First-principles data

DFT (PBEsol) predicts that MnIn (P6/mmm) has a magnetic moment of 1.38 μB per atom.
vdW-DF-cx+U predicts that GdGaO3 (C2/m, #12) has a magnetic moment of 1.40 μB per atom.
DFT (PBEsol) gives Mn6GaSn2Si3 (Cmmm, #65) (at 16 gigapascals) a magnetic moment of 0.43 μB per atom.
HSE06 hybrid DFT predicts that CaFe2Si2 (Fmmm, #69) has a magnetic moment of 1.12 μB per atom.